Formula, Symmetry, System, Theory, Remark, Result
cubic K3Sb, Fm-3m, -, DFT (PBEsol), without LO-TO splitting, highest Γ-point phonon frequency 117 cm⁻¹
ZrHf3S8, C2/m, +1.5% biaxial strain parallel to (100), PBE+D3(BJ), -, directionally averaged hole effective mass (harmonic mean) 0.667 m_e; E(ε) − E(0) 4.768 meV atom⁻¹; mean biaxial stress (tension positive) 2.392 GPa